near-interface V_O–F defect in the a-Al2O3/β-Ga2O3(-201) stack, a-Al2O3 side of interface 2, d = 0.7 Å
functional: HSE
remark: one site in one model; a lower structure may be missing; not checked against measurements
passivation reaction energy (negative if exothermic) exchanging atoms with F2 molecules (Fermi level at mid-gap of β-Ga2O3): -3.70 eV
passivation reaction energy (negative if exothermic) from HF, releasing 1/2 H2 (Fermi level at mid-gap of β-Ga2O3): -0.80 eV

Sn on In's site with added F near the interface of amorphous HfO2 on amorphous In2O3, 6.6 Å into the amorphous In2O3 from interface 1
functional: HSE
remark: one site in one model; the passivant doesn't stay bonded at the defect; includes a wider rearrangement of the stack; not checked against measurements
energy of reaction for passivation, atoms referenced to F2 molecules, Fermi energy at midgap of a-In2O3 (negative = exothermic): -2.37 eV
passivation energy relative to HF less 1/2 H2, EF at midgap of amorphous In2O3 (negative if exothermic): 0.54 eV

Ge dangling bond with three O back-bonds plus an added F atom near the interface between GeO2 and Ge(111), a-GeO2 side of interface 2, d = 5.9 Å
functional: HISS
remark: one site in one model; its depth differs with its charge; the site was built around H, so may be tight; a lower structure may be missing; not checked against measurements
ΔE_pass (molecular F2 reference, EF at Ge midgap, negative if exothermic): -4.74 eV
E(products) − E(reactants) for passivation by HF yielding 1/2 H2, with εF at germanium midgap: -1.70 eV

nitrogen dangling bond with three Ga neighbours plus an added F atom, near the interface of SiO2 grown on the polar faces of GaN, 1.1 Å from the SiO2/N-face GaN(000-1) interface (interface 2), on the GaN side
functional: HISS
remark: one site in one model; the site was built around H, so may be tight; a lower structure may be missing; not checked against measurements
passivation energy ΔE_pass w.r.t. molecular F2 at EF − E_VBM = Eg/2 in GaN (< 0 if exothermic): -1.48 eV
passivation energy using HF, liberating 1/2 H2, negative when exothermic, with EF at gap centre of GaN: 1.56 eV

an O vacancy with added F near the interface of amorphous La2O3 on amorphous SiO2, 0.3 Å into the amorphous SiO2 from interface 1
functional: r²SCAN
remark: one site in one model; not checked against measurements
energy of reaction for passivation, atoms referenced to F2 molecules, Fermi energy at midgap of a-La2O3 (negative = exothermic): -5.95 eV
passivation energy relative to HF less 1/2 H2, EF at midgap of amorphous La2O3 (negative if exothermic): -3.14 eV

oxygen vacancy with incorporated fluorine near the interface between amorphous Al2O3 and the amorphous SiO2 beneath it, a-SiO2 side of interface 1, d = 0.5 Å
functional: r²SCAN
remark: one site in one model; includes a wider rearrangement of the stack; not checked against measurements
energy of reaction for passivation, atoms referenced to F2 molecules, Fermi energy at midgap of a-Al2O3 (negative = exothermic): -5.00 eV
passivation energy relative to HF less 1/2 H2, EF at midgap of amorphous Al2O3 (negative if exothermic): -2.18 eV

an In dangling bond (backed by two P and one O) with added F near the interface of Al2O3 on In-terminated InP(001), 0.3 Å into the InP from interface 2, the lower cation-terminated (001) face of InP against Al2O3
functional: HSE
remark: one site in one model; the defect moves or rebonds away from this site; the site was built around H, so may be tight; a lower structure may be missing; the passivant also bonds to other atoms; not checked against measurements
passivation energy ΔE_pass w.r.t. molecular F2 at EF − E_VBM = Eg/2 in InP (< 0 if exothermic): -3.71 eV
passivation energy using HF, liberating 1/2 H2, negative when exothermic, with EF at gap centre of InP: -0.81 eV

an N dangling bond (backed by three Ga) with added F near the interface of SiO2 on the polar faces of Al0.25Ga0.75N, 1.1 Å into the Al0.25Ga0.75N from interface 2, the N face, (000-1), of Al0.25Ga0.75N against SiO2
functional: HSE
remark: one site in one model; the site was built around H, so may be tight; a lower structure may be missing; the passivant doesn't stay bonded at the defect; the defect moves or rebonds away from this site; not checked against measurements
passivation energy ΔE_pass w.r.t. molecular F2 at EF − E_VBM = Eg/2 in Al0.25Ga0.75N (< 0 if exothermic): -1.12 eV
passivation energy using HF, liberating 1/2 H2, negative when exothermic, with EF at gap centre of Al0.25Ga0.75N: 1.79 eV